Simulation summary

- monoclinic ZrO2 (P2_1/c), sulfur incorporated on the oxygen sublattice, charge +1, spin 1/2, on the O site with 3 Zr at a mean 2.09 Å, about C1 symmetry, nucleus: Zr with 6 O at 2.07 to 2.20 Å and 1 S at 2.47 Å, 2.47 Å from the atom with the most spin: DD-PBE0 on HSE06 geometries (remark: this charge is never the stable one; the isotropic part lacks core polarization) axial ⁹¹Zr hyperfine coupling b (A∥ = a + 2b) 0.61 MHz
- OH-terminated α-cristobalite SiO2(101) with 4.9 single Si-OH groups per nm², band of the bend of OH bonded to Hf and Si (the higher in wavenumber of 2 such; one mode per cell) at the reacting site after the step Hf-O-H* + InMe3 → Hf-O-InMe2* + CH4 (earlier: HfCl4 binds at O-H and loses Cl as HCl, then H2O replaces the grafted group's Cl with OH, releasing HCl (three times)), 1.6 nm² cell: r2SCAN+rVV10 (remark: the product may have lower forms) share of the named motion in the band 73 %
- the reaction HI* → H* + I* on Ru(0001) precovered with 1.3 dmbd per nm², 1.59 nm² cell, dmbd: 2,3-dimethylbutadiene: r2SCAN+rVV10//rev-vdW-DF2 (remark: the same calculation in rev-vdW-DF2 missed its lab check on clean surfaces' barriers; any barrier to entering the layer is left out) energy of the transition state relative to the gas-phase reactant -0.67 eV
- a bilayer of α-In2Se3-type In2S3 (fourfold side down) on α-In2Se3-type In2S3 (fourfold side up) sliding from AcBbA BcCaB to AcBbA CaAbC stacking, under a vertical pressure of 1 GPa, sites lettered from the bottom, anions in capitals: r2SCAN+rVV10 (remark: not checked against measurements; a layer's own planes slip at some shifts, so it may keep its form only by symmetry; a change to the β form may be easier than sliding) sliding barrier 31.06 meV per unit cell, sliding barrier per area 2.398 meV/Å²
- NbB2 (P6/mmm), osmium diffusing by the vacancy mechanism, on Nb's site, paired with a vacancy of Nb: optB86b-vdW on r2SCAN geometries (remark: not checked against measurements; activation energies built on it missed their lab check) migration barrier (within the (001) plane) 4.57 eV, upper bound on the migration barrier (in all three dimensions) 7.45 eV, top of the highest hop in which the guest moves (above the lowest guest-vacancy pair) 2.76 eV
- Mo2N (I4_1/amd), iron at an interstitial site: r²SCAN Bader charge of Fe -0.62 e, magnetic moment of Fe 0 μB, relaxation volume 12.5 Å³, shortest Fe-Mo distance 2.10 Å
- monoclinic HfO2 (P2_1/c), lutetium incorporated on the hafnium sublattice neighboring sulfur incorporated on the oxygen sublattice, charge -1, on the O site with 3 Hf at 2.04 to 2.14 Å, atom: Lu with 6 O at 2.14 to 2.33 Å and 1 S at 2.63 Å, part of the defect: r2SCAN ΔSCF (remark: such values missed their lab check, which had only other elements) core-level Lu 4d binding-energy shift (relative to Lu on Hf's site at charge -1) 0.14 eV, initial-state part of the Lu 4d shift (relative to Lu on Hf's site at charge -1) 0.27 eV, final-state (screening) part of the Lu 4d shift (relative to Lu on Hf's site at charge -1) -0.13 eV
- BN (F-43m), Ti on B's site, charge -1, spin 1, about Td symmetry, nucleus: B with 4 N at 1.49 to 1.59 Å, 2.61 Å from the atom with the most spin, mean of 12 alike: DD-PBE0 on HSE06 geometries isotropic ¹¹B hyperfine coupling a 7.03 MHz, axial ¹¹B hyperfine coupling b (A∥ = a + 2b) 1.08 MHz, quadrupole coupling eQVzz/h of ¹¹B -0.66 MHz, net spin on the atom (in its Voronoi cell) 0.013 electrons
- aqueous cleavage of the Ti-N bond of Ti(OOH)(OH)2-NHTi(OH)3 (a cluster model of titanium nitride in peroxide) by H3PO4, 3 further explicit waters, etchant at 1 mol/L, a path on which the metal first binds the new group: r2SCAN-D4/SMD//B3LYP-D4 (remark: this method missed its lab check; the change with temperature is unreliable; the metal has fewer neighbors than in many solids, so may react far more easily than its film; the metal may hold too few waters; ωB97M-V's barriers on metals are below measured ones; forms with a further bridge, which can be much lower, were left out) log10 of the Eyring rate per bond in s⁻¹ (80 °C, 1 mol/L of etchant) 5.9, log10 of the Eyring rate per bond in s⁻¹ (160 °C, 1 mol/L of etchant) 7.4
- Cu (Fm-3m), ordered alloy with iridium at a site fraction x = 1/16 on the copper sublattice, neutral Cu15Ir cell of symmetry Im-3m, in tension along [110], other stresses relaxed: RPBE true tensile stress (at 10% tensile strain) 4.25 GPa
- one Ne atom on free-standing monolayer 1H-MoS2 with a vacancy of one Mo and all its six S neighbours, in its physisorption well: r2SCAN+rVV10 net spin moment 6 μB
- elementary step AlCl3* → AlCl2* + Cl* on Al3Ti(110) (Al termination) with CH3 pre-adsorbed at 8.6 per nm², 1.4 nm² cell: rev-vdW-DF2 (remark: this method missed its lab check on clean surfaces' barriers; the surface itself rearranges; the layer rearranges into a lower form than its reference; an adsorbed state may be short-lived; the layer has a lower arrangement that the search missed; the barrier may be far too high, as the path may not begin at the reactant's lowest pose; counts from the reactant's rearranged layer; the top may be too high, as its layer is in a higher form than the reactant's; the layer is metastable; only an estimate, as no saddle converged) activation barrier from the adsorbed reactant 1.96 eV
- reaction Pt(CH2CHCH2)2(g) + 1/2 O2(g) → Pt(s) + 2 CH2CCH2(g) + H2O(g): RPBE//rev-vdW-DF2 (remark: this method missed its lab check, putting depositions too far uphill) electronic reaction energy -0.45 eV, reaction free energy with each gas at 1 bar (200 °C) -1.83 eV, reaction free energy with each gas at 1 bar (300 °C) -2.09 eV, reaction free energy with each gas at 1 bar (400 °C) -2.35 eV
- 3C-SiC, carbon on the silicon site neighboring carbon on the silicon site, 3C polytype, charge +1, Cs symmetry, local vibrational mode: the 2nd highest of 5: r²SCAN (remark: may lie within the host's longitudinal optical band) share of the mode's kinetic energy (on the defect's C with the shorter distance to its nearest C) 0.50, share of the mode's kinetic energy (on a C 1.54 Å from the defect's C, the highest in share of 3 such) 0.12, share of the mode's kinetic energy (on a C 1.54 Å from the defect's C, the 2nd highest in share of 3 such) 0.12, share of the mode's kinetic energy (on a C 1.54 Å from the defect's C, the 3rd highest in share of 3 such) 0.08, angle of the motion from a ⟨110⟩ direction (for the defect's C with the shorter distance to its nearest C) 2 degrees
- Pca2₁ HfO2 with Ba on 6.25% and Nb on 12.5% of the cation sites, stress-free, one quasi-random Hf26Nb4Ba2O64 cell, lowest unconstrained path found for polarization reversal in 32 formula units: GGA-PBEsol (remark: not checked against measurements; the saddle is unconfirmed) switching barrier 17.0 meV per formula unit
- anatase TiO2, cobalt incorporated on the titanium sublattice, charge +1, spin 1, about Cs symmetry, nucleus: O with 1 Co at 1.80 Å and 2 Ti at 2.20 to 2.40 Å, 1.8 Å from the atom with the most spin: r2SCAN on HSE06 geometries (remark: a lower, rearranged state exists; in a test radical the isotropic part was over 25% off the all-electron value) isotropic ¹⁷O hyperfine coupling a -46.4 MHz, axial ¹⁷O hyperfine coupling b (A∥ = a + 2b) -47.7 MHz